Within r2SCAN+rVV10, Mn substituting for Ni in Zr3IrNi2Zn3 [P-62m] (1 in 6) is found to have an electronic density of states near the Fermi level (within about 0.4 eV) of 0.700 states/eV per atom.
Within HISS, NbW2Mo [Fm-3m] is found to have an electronic density of states near the Fermi level (within about 0.4 eV) of 0.325 states/eV per atom, a VRH shear modulus G of 121.0 GPa, an E_VRH of 319.4 GPa, an elastic stiffness c11 of 517.4 GPa, an elastic stiffness c12 of 184.9 GPa and an elastic stiffness c44 of 97.59 GPa.
A chlorine dopant on a sulfur site in ZrHfCS [P63mc, #186] (1 in 8) was studied in r2SCAN meta-GGA, where its electronic density of states near the Fermi level (within about 0.4 eV) equals 0.249 states/eV per atom.
Within AM05, a chromium dopant on an aluminum site in B20 AlPt (1 in 16) is found to have an electronic density of states near the Fermi level (within about 0.4 eV) of 0.289 states/eV per atom, a spin polarization near the Fermi level of 33.17 %, a total magnetic moment per cell of 2.835 Bohr magnetons and a highest spin moment of any atom of 2.896 Bohr magnetons.
Within HSE06 hybrid DFT, a magnesium dopant on an iron site in iron monoboride (FeB) [Cmcm, #63] (1 in 12) is found to have an electronic density of states near the Fermi level (within about 0.4 eV) of 0.213 states/eV per atom, a spin polarization near the Fermi level of -14.73 %, a total magnetic moment per cell of 30.1 Bohr magnetons and a highest spin moment of any atom of 3.003 Bohr magnetons.
Within r2SCAN meta-GGA, Cd substituting for Zn in Zr4ZnInC2 [P-6m2] (1 in 4) is found to have an electronic density of states near the Fermi level (within about 0.4 eV) of 0.508 states/eV per atom.
Within r2SCAN+SOC, Nb4AlC2P [P-6m2] is found to have an electronic density of states near the Fermi level (within about 0.4 eV) of 0.369 states/eV per atom.
A neutral C interstitial in Mo12PtSi3 [Pmmm] (32-atom cell) was studied in HSE06 hybrid DFT, where its electronic density of states near the Fermi level (within about 0.4 eV) equals 0.394 states/eV per atom.
Within DFT (PBEsol), GaRh8Y3 [Cm, #8] is found to have an electronic density of states near the Fermi level (within about 0.4 eV) of 0.929 states/eV per atom.
NaCl-type indium(III) arsenide was studied in DFT-LDA, where its electronic density of states near the Fermi level (within about 0.4 eV) equals 0.559 states/eV per atom.
Within DFT (PBEsol), NiMoTiHf [F-43m, #216] is found to have an electronic density of states near the Fermi level (within about 0.4 eV) of 0.632 states/eV per atom.
HfBaP2 [C2/m, #12] was studied in DFT-LDA, where its electronic density of states near the Fermi level (within about 0.4 eV) equals 0.225 states/eV per atom.